{"compound": "amorphous 4:1:1 indium-gallium-zinc oxide", "system": "In atom (with a share of the trapped electrons; neighbours O at 2.08, 2.18 and 2.32 Å; H at 2.19 Å; nearest metal In at 2.90 Å; 1.64 Å from the defect) at an O vacancy holding one H (charge -1; as H on metal; the missing O was bonded to 4 In; nearest metals In at 1.6 Å, In at 2.0 Å, In at 2.3 Å, In at 2.7 Å and In at 3.8 Å)", "method": "r²SCAN", "remark": "such values missed their lab check, which had only other elements; a learned potential made the glass; it may ionize in a larger cell; metals trap two of the electrons, and in HSE06 such forms are almost never as stable as charge +1", "¹¹⁵In quadrupolar coupling constant C_Q [MHz]": -265, "asymmetry parameter η of the electric field gradient tensor": 0.62}
{"compound": "InAlP2", "space_group": "No. 115", "system": "W_Al", "method": "DD-RSH-CAM", "remark": "spin-orbit coupling matters here, and is left out; less sure for a partly filled d or f shell", "ε(0/+1) − Ev [eV]": 1.38, "donor ionization energy (0/+1) [eV]": 1.00, "acceptor ionization energy (-1/0) [eV]": 1.92, "Ec − ε(-1/0) [eV]": 0.46}
{"compound": "Pd2Si", "space_group": "No. 189", "system": "migration of the carbon interstitial", "method": "r2SCAN+rVV10 on rescaled r2SCAN geometries", "remark": "not checked against measurements; one hop wasn't confirmed by a DFT saddle, so a barrier may be higher", "diffusion barrier along [001] without ZPE correction [eV]": 1.39, "diffusion barrier along [001] with r2SCAN zero-point correction [eV]": 1.40}
{"compound": "hydroxylated α-quartz SiO2(0001) (9.7 geminal silanols/nm²)", "system": "etch step (*O)SiF3 + NH3(g) → *OH + SiF3(NH2)(g) (NH3 breaking the last Si-O back bond; once the site has reacted with 1 HF), 1.44 nm² surface cell", "method": "RPBE//r2SCAN+rVV10", "remark": "r2SCAN+rVV10 missed its lab check on barriers; a higher saddle may lie on the way", "reaction barrier measured from the adsorbed initial state [eV]": 1.41, "barrier height relative to the separated reactants [eV]": 0.90, "backward barrier from the surface-bound products [eV]": 1.11}
{"compound": "the reaction Mo(PF3)2* → Mo(PF3)* + PF3* on Mo/N-terminated β-Mo2N(001)", "method": "r2SCAN+rVV10//rev-vdW-DF2", "remark": "this method puts whole depositions too far uphill", "ΔrE for separately adsorbed species [eV]": 0.55}
{"compound": "gallium interstitial close to the amorphous Al2O3/amorphous InGaZn4O7 interface", "system": "0.2 Å from interface 1 on the a-Al2O3 side, q = +3: 4 O neighbours, q = +1: 3 O + 2 Zn neighbours", "method": "HISS", "remark": "one site in one model; one charge is only metastable; includes a wider rearrangement of the stack; the defect moves or rebonds away from this site; not converged with the cell's size; its depth differs with its charge; the same calculation in HSE06 missed its lab check", "(+3/+2) charge transition level above the VBM of amorphous InGaZn4O7 [eV]": 3.60}
{"compound": "monoclinic ZrO2", "system": "Li_Zr, charge -1, atom: Zr with 6 O at 2.05 to 2.23 Å, 3.7 Å from the defect", "method": "r²SCAN", "ground-state q_Bader(Zr) [e]": 2.62, "shift in the QTAIM atomic charge of Zr from its value in the defect-free crystal [e]": -0.04}
{"compound": "H3PO4-mediated W–O bond scission in the WO3 model cluster WO2(OH)-OWO2OH in water", "system": "3 additional explicit water molecules, 1 M etchant, pathway in which the metal first binds the incoming group", "method": "ωB97M-V/SMD//B3LYP-D4", "remark": "this method missed its lab check; the metal has fewer neighbors than in many solids, so may react far more easily than its film; the metal may hold too few waters; ωB97M-V's barriers on metals are below measured ones; forms with a further bridge, which can be much lower, were left out", "Δ‡G at 25 °C (greatest increase from the reactants or any preceding local minimum) [kJ mol⁻¹]": 50.1, "base-10 logarithm of the per-bond Eyring rate in s⁻¹ at 25 °C and an etchant concentration of 1 mol L⁻¹": 4.0}
{"compound": "gaseous ScCl2(py)", "system": "name: dichloro(pyridine)scandium", "method": "ωB97M-V//ωB97X-D3(BJ)", "remark": "not checked against measurements; a ground state's spin is unsure", "electron affinity E(optimized neutral) − E(optimized anion) [eV]": 1.22}
{"compound": "interstitial F at the Σ3 (112)[1-10] symmetric tilt grain boundary in L12 Al3Sc", "system": "solute concentration per unit boundary area: 0.61 nm⁻²", "method": "r2SCAN + Landauer transport", "remark": "this method missed its lab check on pure metals' clean boundaries; may not be converged", "RA_doped − RA_clean [fΩ m²]": -0.020, "areal resistance [fΩ m²]": 1.76, "1 − T̄ (T̄ = mean electron transmission probability) [%]": 49.7, "Landauer conductance per unit area [×10¹⁵ S/m²]": 0.2827}
{"compound": "baddeleyite-type HfO2", "system": "nearest-neighbor Si_Hf–Ca_Hf pair, charge -2, atom: Ca with 7 O at 2.18 to 2.42 Å, part of the defect", "method": "PBEsol ΔSCF on r2SCAN geometries", "remark": "such values missed their lab check, which had only other elements", "Ca 2p BE shift referenced to the calcium-on-hafnium defect with charge -2 [eV]": 0.46}
{"compound": "zinc blende ZnS", "system": "P_S, spin state with total moment 0 μB for defect charge +3 and 1 μB for defect charge +2", "method": "DD-r2SCAN", "remark": "it has rearranged away from the named sites; one charge is never the lowest (negative U); such values missed their lab check", "vertical photoluminescence energy for electron capture at charge +3 [eV]": 1.35, "E_opt (vertical), hole photoionization to the valence band from charge +3 [eV]": 2.59}
{"compound": "protolytic elimination of HBr from TaBr2F3 + HF to form TaBrF4 in the gas phase", "method": "ωB97X-D3(BJ)", "entropy of activation at 298 K with respect to the free reactants (singlet channel, 1 bar standard state) [J/(mol K)]": -147.9, "zero-point energy correction to the activation enthalpy from separated reactants (singlet pathway) [kJ mol⁻¹]": -4.5}
{"compound": "glassy HfOF2", "system": "reaction Hf(CO)2* + 4 F* → Hf vacancy + HfF4(CO)2(g) at a top Hf atom (originally bonded to 6 F), 1.39 nm² surface cell", "method": "RPBE//r2SCAN+rVV10", "remark": "not checked against measurements; a state may be metastable; one site of one small amorphous model", "etch product desorption energy [eV]": 0.21}
{"compound": "As2Se3 glass", "system": "one Ar atom, energetically preferred site in one glass model, centered 2.83 Å from the nearest atom of the unperturbed network, closest approach Ar–Se at 3.26 Å, guest at rest", "method": "r2SCAN+rVV10", "remark": "a learned potential made the glass", "maximum guest harmonic frequency in the frozen-host approximation [1/cm]": 120, "2nd highest harmonic vibrational wavenumber of the guest in the rigid glass [1/cm]": 80, "harmonic wavenumber ν̃ of the 3rd highest guest mode in a rigid glass matrix [1/cm]": 40}
{"compound": "amorphous 2:1:3 indium-gallium-zinc oxide", "system": "In atom (neighbours O at 2.03, 2.10, 2.30 and 2.44 Å; nearest metal In at 2.99 Å; 1.72 Å from the defect) with the most spin in its sphere at an O vacancy with one H 2.1 Å away (charge 0; as H on metal; the missing O was bonded to 2 In, 1 Ga and 1 Zn; the metals nearest to the vacant site are In at 1.7 Å, In at 1.8 Å, Ga at 2.5 Å, Zn at 2.6 Å and Zn at 3.2 Å)", "method": "r²SCAN", "remark": "a learned potential made the glass; this form is never the stable one in HSE06", "s-like net spin within the atom's PAW radius [electrons]": 0.071, "p-projected spin density integrated over the atomic PAW sphere [electrons]": 0.085, "d contribution to the atomic spin moment inside the PAW sphere [electrons]": 0.012}
{"compound": "sinoite (Si2N2O)", "system": "migration of the silver interstitial, path: the lowest for long-range travel along one line, charge 0", "method": "r²SCAN", "remark": "the supercell may bias an open shell's anisotropy; not checked against measurements", "minimum eigenvalue of ΔPij = Pij(saddle) − ⟨Pij(ground state)⟩, averaged over orientations, P being the elastic dipole tensor (positive for expansion) [eV]": -3.0, "second-largest eigenvalue of the migration dipole tensor P_sad − ⟨Pgs⟩, ground state averaged over its orientations, positive sign for dilation [eV]": 1.4, "maximum eigenvalue of the elastic dipole difference P_saddle − ⟨Pgs⟩, with ⟨ ⟩ the average over orientations (positive = expansive) [eV]": 3.5}
{"compound": "Al3Zr", "space_group": "No. 139", "system": "nearest-neighbor V_Zr–C_i pair, Al3Zr-type structure", "method": "LAK + defect scattering theory", "remark": "not checked against measurements; another form has nearly the same energy", "orientationally averaged specific residual resistivity (dilute limit) [μΩ cm per at.%]": 38.5}
{"compound": "W2N", "space_group": "No. 141", "system": "unsupported nanowire of diameter 0.93 nm with its axis along [100], made, 24-atom W16N8 repeat unit", "method": "r²SCAN", "remark": "not checked against measurements", "energy per atom relative to the bulk crystal at 0 K [eV per atom]": 0.853, "excess energy normalized by the nominal surface area at 0 K [J/m2]": 2.62}
{"compound": "CuCl(110)", "system": "reaction Cu* + Cl* + NH3(g) → Cu vacancy + CuCl(NH3)(g) at a top Cu atom (originally bonded to 3 Cl), 1.60 nm² cell", "method": "ωB97M-V//r2SCAN+rVV10", "remark": "not checked against measurements; the whole slab distorted, so it may not be the real surface", "energy change of the overall reaction per etched atom [eV]": 0.92}
{"compound": "Co(iPr-dad)2 adsorbed on Co/Si-terminated CoSi(100) precovered with 15.4 Si per nm²", "system": "1.56 nm² cell, iPr-dad: 1,4-diisopropyl-1,4-diazabutadiene", "method": "optB88-vdW//rev-vdW-DF2", "remark": "the same calculation in rev-vdW-DF2 missed its lab check on clean surfaces; the surface itself rearranges; an adsorbed state may be short-lived; the layer is metastable; it binds differently on the clean surface", "ΔE_ads relative to the clean surface (positive = weaker adsorption) [eV]": -0.53}
{"compound": "HfZrO4", "space_group": "No. 7", "system": "nearest-neighbor W_Hf–Sr_Hf pair, polar orthorhombic phase, Hf and Zr in alternate (001) planes, charge -2, spin 1, about C1 symmetry, nucleus: Hf with 7 O at 2.04 to 2.24 Å, 3.47 Å from the atom with the most spin", "method": "HSE06", "remark": "hardly checked against measurements for such a metal; the isotropic part lacks core polarization", "Hf-177 isotropic HFCC [MHz]": 7.08, "¹⁷⁷Hf dipolar HFC A_dip (A∥ = A_iso + 2A_dip) [MHz]": 0.30}
{"compound": "AlN(10-10) with NH2 on every surface Al and H on every surface N, one per atom", "system": "reaction N-AlMe(OiPr)* + NH2 → N-Al(NH2)(OiPr)* + Me (ligand's substitution by a radical; following N-H* + AlMe2(OiPr) → N-AlMe(OiPr)* + CH4; the grafted Al is bonded to one N and one NH2 of the surface), 0.93 nm² surface cell", "method": "transition-state theory on ωB97M-V//r2SCAN+rVV10", "remark": "not checked against measurements", "base-10 logarithm of the rate constant (s⁻¹) at 300 °C, with the adsorbed state as the initial state": 0.5, "base-10 logarithm of the rate constant (s⁻¹) at 400 °C, with the adsorbed state as the initial state": 2.2}
{"compound": "oxidation of the Si–Si bond in the silicon cluster model SiH2(OH)-SiH3 by ClO⁻ in aqueous solution", "system": "one-step oxidation, [etchant] = 1 M, 3 extra explicit H2O", "method": "PBE0-D3(BJ)/SMD//B3LYP-D4", "remark": "this method missed its lab check; only the oxidant's O transfer was searched, and its Cl transfer may be much faster", "Δ‡G at 25 °C (greatest increase from the reactants or any preceding local minimum) [kJ mol⁻¹]": 41.3, "base-10 logarithm of the per-bond Eyring rate in s⁻¹ at 25 °C and an etchant concentration of 1 mol L⁻¹": 5.6}
{"compound": "a-Ga-Zn-O (cation ratio Ga:Zn = 5:1)", "system": "O atom (neighbours Ga at 1.86 Å (which has 4 O), Ga at 1.90 Å (3 O), Ga at 1.92 Å (5 O); 3.07 Å from the defect) at an O vacancy holding one H (charge 0; as H on metal; the missing O was bonded to 3 Ga and 1 Zn; nearest metals Ga at 1.6 Å, Ga at 1.9 Å, Ga at 2.0 Å, Zn at 2.6 Å and Ga at 3.5 Å)", "method": "HSE06 on r2SCAN geometries", "remark": "a learned potential made the glass; this form is never the stable one in HSE06", "s-like net spin within the atom's PAW radius [electrons]": 0.007, "p-projected spin density integrated over the atomic PAW sphere [electrons]": 0.069}
{"compound": "bare In0.5Ga0.5As(110)", "system": "surface In atom (bonded to 3 As, and to N of the adsorbate; 0.4 Å below the adsorbate-free surface's top heavy atom) beside intact adsorbed SiMe3(NMe2), coverage 0.69 per nm²", "method": "HSE06 ΔSCF on r2SCAN+rVV10 geometries", "remark": "its lab check passed, but had no case like this; the alloy is an ordered stand-in", "binding energy offset of the indium 3d5/2 photoemission peak from the substrate's own peak [eV]": 0.16}
{"compound": "bilayer of a-HfO2 on top of a-InGaZn4O7", "system": "O atom (bonded to 1 H at 1.02 Å, 1 Ga at 1.84 Å and 1 Hf at 2.15 Å; bonded to the added H; at the interface) at an O vacancy with added 2 H (charge +4; 1.8 Å into the amorphous HfO2 from the interface) in a stack", "method": "HSE06 ΔSCF", "remark": "atoms' shifts narrowly missed their lab check; one small model of the interface; includes a wider rearrangement of the stack; the passivant doesn't stay bonded at the defect", "core-level O 1s binding-energy shift (relative to the mean line inside the atom's own layer without the defect) [eV]": 2.53}
{"compound": "hexagonal La2O3", "space_group": "P-3m1", "system": "Ti on La's site, net spin 0 μB at charge -1 and 1 μB at charge -2", "method": "HISS", "remark": "the spin is unsure; a lower electronic state was found; the host also self-traps holes; such values missed their lab check", "vertical photoluminescence energy for hole capture at charge -2 [eV]": 4.30}
{"compound": "an O vacancy near the interface of amorphous SiO2 on β-Ga2O3(-201)", "system": "3.8 Å into the β-Ga2O3 from interface 2, at a site bonded to 3 Ga", "method": "HSE06", "remark": "one site in one model; a metastable level; this method missed its lab check", "(+1/0) charge transition level above the VBM of amorphous SiO2 [eV]": 2.70, "depth of the (+1/0) defect level below the conduction band edge of amorphous SiO2 [eV]": 4.77}
{"compound": "bare β-Ga2O3 (010) surface", "system": "C atom (bonded to H, 2 C and Hf) of intact adsorbed HfCp(NMe2)3, adsorbed at an areal density of 0.73/nm²", "method": "r2SCAN+rVV10", "remark": "the surface is metastable, as it has a lower form; partly dissociated, with a bond stretched by over 18%; a bond of the surface opens", "bonded C–H distance [Å]": 1.09, "smallest bonded C–C distance [Å]": 1.45, "longest C-C bond distance [Å]": 1.46, "bonded C–Hf distance [Å]": 2.41, "vertical distance above the highest heavy atom of the adsorbate-free surface [Å]": 4.0}
{"compound": "gaseous LaCl2(NEt2)", "system": "name: dichloro(diethylamido)lanthanum", "method": "ωB97M-V//ωB97X-D3(BJ)", "remark": "not checked against measurements", "vertical IP [eV]": 8.20, "ionization energy (adiabatic) [eV]": 7.37, "vertical EA [eV]": 0.74, "electron affinity E(optimized neutral) − E(optimized anion) [eV]": 0.86, "E(neutral) − E(anion) at the anion's equilibrium geometry [eV]": 0.98}
{"compound": "GaAs", "system": "Zr_Ga, charge 0, spin 1/2, about D2 symmetry, nucleus: Ga with 4 As at 2.45 Å, 8.03 Å from the atom with the most spin, mean of 4 alike", "method": "r2SCAN on HSE06 geometries", "remark": "another electronic state than HSE06's", "integrated spin magnetization in the atom's Voronoi volume [electrons]": 0.000}